First-principles data

Q: What does PBEsol on HSE06 geometries give for B on Ga's site next to Ca on Ga's site in wurtzite GaN (P63mc) (charge 0, spin 1/2, about Cs symmetry, nucleus: Ga with 4 N at 1.88 to 1.96 Å, 1.96 Å from the atom with the most spin, mean of 2 alike)?
A: The ⁶⁹Ga nuclear quadrupole coupling eQV_zz/h is 16.6 MHz and the local spin population from Voronoi analysis is -0.001 electrons.